{"compound": "tausonite (strontium titanium oxide)", "method": "r2SCAN+rVV10, for its lowest face", "surface energy [J/m²]": 1.41, "ionisation energy of the face [eV]": 4.23}
{"compound": "Cu2NiO4Sn", "space_group": "P2/m, monoclinic", "method": "r2SCAN, for its lowest face", "surface energy [J/m²]": 0.85, "ionisation energy of the face [eV]": 4.88}
{"compound": "Ga7MoO28Si8", "space_group": "P1, triclinic", "system": "(11-1) surface plane", "method": "r²SCAN", "surface energy [J/m2]": 1.1}
{"compound": "Ag2ZrSe3", "space_group": "C2/m", "method": "r²SCAN", "formation energy [eV/atom]": -0.8}
{"compound": "Bi3Cs4Tl", "space_group": "Pmm2, orthorhombic", "method": "r²SCAN", "calculated band gap [eV]": 0.0}
{"compound": "potassium tetrafluorochlorate", "space_group": "I4/mcm, tetragonal", "method": "r2SCAN+rVV10", "volume [Å³/atom]": 16}
{"compound": "GeMgRh2", "space_group": "Fm-3m, cubic", "system": "(331) surface plane", "method": "r²SCAN", "surface energy [J/m2]": 1.5}
{"compound": "Br6MgRb4", "space_group": "R-3c, rhombohedral", "method": "r2SCAN+rVV10", "shear modulus [GPa]": 10, "Young's modulus [GPa]": 25}
{"compound": "LaSnO", "space_group": "P4/nmm", "system": "(101) surface", "method": "GGA-PBEsol", "surface energy [J/m2]": 0.7}
{"compound": "FeCoNi3", "space_group": "P4/mmm", "method": "r²SCAN", "net magnetic moment [μB/atom]": 1.4}
{"compound": "Sn3Ti5", "space_group": "P63/mcm, hexagonal", "system": "(10-12) surface plane", "method": "r²SCAN", "work function [eV]": 4.3}
{"compound": "La3Ga5O12", "space_group": "Ia-3d", "system": "interstitial P", "method": "r2SCAN, against HSE06's band edges", "defect's donor level, below the conduction-band bottom [eV]": 0.94, "defect's acceptor level, above the valence-band top [eV]": 3.83, "defect's deepest level, from the nearer band edge [eV]": 2.34}